formula & symmetry & system & functional & remark & result \\
\hline
N-modified Mo(110) (4.8 N nm⁻² added to the bare surface) & - & recoil ejection of N from the surface, momentum imparted along the outward normal to the topmost atom, N, held to the surface by 3 N-Mo bonds, 0.84 nm² surface cell at 0 K & r²SCAN & - & pre-kick mean N-Mo bond length to the surface 1.98 Å; Bader effective charge of the struck nitrogen atom before momentum transfer -1.11 e; mean partial charge from Bader analysis on the molybdenum attached to it before momentum transfer 0.53 e \\
cubic Y2O3 & Ia-3 & Si on Y's site next to a vacancy of O, charge 0, spin 1/2, on the Y site with 6 O at a mean 2.28 Å, about C1 symmetry, nucleus: Y with 5 O at 2.21 to 2.32 Å, 3.22 Å from the atom with the most spin & DD-PBE0 on HSE06 geometries & this charge is never the stable one; the isotropic part lacks core polarization & isotropic HFCC of ⁸⁹Y 4.37 MHz; anisotropic ⁸⁹Y hyperfine parameter b (A∥ = a + 2b) -1.72 MHz \\
cubic RuAl & Pm-3m & random substitution of ruthenium by palladium, concentration 6% on the ruthenium sublattice, 2.8 per 100 sites overall & GGA-PBEsol & - & typical spacing from one palladium atom to the closest other palladium atom 4.67 Å; typical separation of Pd from its nearest Ru neighbour 2.94 Å; typical separation of Pd from its nearest Al neighbour 2.61 Å; typical spacing from one ruthenium atom to the closest other ruthenium atom 2.97 Å; typical separation of Ru from its nearest Al neighbour 2.56 Å; typical spacing from one aluminum atom to the closest other aluminum atom 2.94 Å \\
Al(CH3)2Cl* → Al(CH3)2* + Cl* on Ni-precovered Al/Ni-terminated NiAl(110) (22.4 Ni/nm²) & - & surface cell area 0.94 nm² & RPBE//rev-vdW-DF2 & the surface itself rearranges; the program warned about an electronic state; the layer rearranges into a higher form than its reference, and a lower one may exist & intrinsic activation energy of the surface step, from the adsorbed reactant 0.80 eV \\
formation of Al(CH3)2* and Cl* from Al(CH3)2Cl* on the Al/Co-terminated CoAl(110) slab with Al preadsorbed at an areal density of 14.3 nm⁻² & - & surface cell area 0.91 nm² & harmonic transition-state theory on rev-vdW-DF2 & this method missed its lab check on clean surfaces' barriers; further bonds break past the saddle & log10 of the reaction probability per gas-surface collision at 300 °C 0.0 \\
the gas-phase protolysis WO(OH)3Cl + H2O → WO(OH)4 + HCl & - & - & ωB97X-D3(BJ) & - & ΔS‡ (298 K, 1 bar, singlet path, vs. separated reactants) -158.8 J/(mol K); ΔE_ZPE (singlet TS minus separated reactants) 0.2 kJ mol⁻¹ \\
zinc- and hafnium-codoped wurtzite AlN, with 16.7% and 16.7% of cation sites occupied, respectively & - & (0001) film with εxx = εyy = +3% in the film plane, one Al32Zn8Hf8N48 SQS supercell, all dipoles reversed together via the layered hexagonal structure & r²SCAN+rVV10 & - & volume per cation site (TS) 21.09 Å3; c/a ratio at the transition state 1.343; calculated energy band gap (at the transition state) 1.10 eV \\
surface decomposition of AlFI2* to AlI2* + F* on the Al termination of Ni2Al3(10-11) & - & - & harmonic transition-state theory on r²SCAN+rVV10//rev-vdW-DF2 & the same calculation in rev-vdW-DF2 missed its lab check on barriers & log10(kf/s⁻¹) at 200 °C 6.3; log10(kf/s⁻¹) at 300 °C 7.4; log10(kf/s⁻¹) at 400 °C 8.2; log10 of the site-normalized backward rate constant in s⁻¹ at unit coverages, 300 °C 9.9; log10 of the reaction probability per gas-surface collision at 300 °C 0.0 \\
gaseous ScCp2(SiH3) & - & name: bis(cyclopentadienyl)(silyl)scandium & B2GP-PLYP-D3(BJ)//ωB97X-D3(BJ) & not checked against measurements & vertical ionization energy 7.55 eV; adiabatic ionization energy (rearranged cation) 6.92 eV; electron affinity at the fixed neutral geometry 0.35 eV; electron affinity E(optimized neutral) − E(optimized anion) 0.61 eV; vertical detachment energy (VDE) of the anion 0.61 eV \\
N2H4* → NH2NH* + H* step on the (10-15) facet of Ru precovered with 2.2 TMM per nm² & - & 1.35 nm² cell, tmm: trimethylenemethane & r²SCAN+rVV10//rev-vdW-DF2 & not checked against measurements; the layer rearranges into a lower form than its reference; the layer has a lower arrangement that the search missed; the search may have missed a lower arrangement of the layer & reaction energy relative to isolated adsorbed species, without coadsorbate interactions -0.63 eV \\
SiO2(101) (α-cristobalite, 4.9 single silanols/nm²) & - & band of the rock of CH3 bonded to Si (the highest in wavenumber of 3 such; 3 modes per cell) at the reacting site before the step O-SiMe3* + [AlMe2(OiPr)]2 → O-Al2Me3(OiPr)2* + SiMe4 (earlier: SiMe3(NMe2) binds at O-H and loses NMe2 as HNMe2), cell area 1.6 nm² & r²SCAN+rVV10 & such values missed their lab check in r2SCAN+rVV10 & harmonic vibrational frequency of the band's lowest mode 852 cm^-1; ν̃_harm of the band's highest-wavenumber component 875 cm^-1; harmonic wavenumber ν̃ probed by a surface-normal electric field 874 cm^-1; harmonic frequency ω as probed by a surface-parallel IR field 855 cm^-1 \\
polar orthorhombic HfO2 (space group 29) with cation-site Ba at 6.25% and compensating O vacancies on 3.12% of the O sublattice & - & polar-phase (111) in-plane lattice, ε∥ = 0%, this phase in its lowest-energy epitaxial orientation, single quasirandom Hf30Ba2O62 supercell & r²SCAN+rVV10 & - & average effective coordination number of Ba 6.7; d_mean(Ba), bond length 2.599 Å; average effective coordination number of Hf 6.5; d_mean(Hf), bond length 2.125 Å; average effective coordination number of O 3.2; d_mean(O), bond length 2.125 Å \\